DFT results

GGA-PBEsol predicts that pristine fcc Cu (strained in tension perpendicular to (321) at 0 K, lateral lattice vectors frozen, shear not allowed, minimal cell and hence no slip, tensile stress > 0) has a σnn(ε = 30%) of 23.4 GPa, a σnn(ε = 33%) of 23.1 GPa and a σnn(ε = 36%) of 22.7 GPa.